Computed values

(001) tetragonal Zn₄Mg₈Pr surface (I4/mmm) by r²SCAN => workfunction 3.9 eV
(20-21) hexagonal Ga₂Ir₃Y surface (P6/mmm) by r²SCAN => workfunction 4.4 eV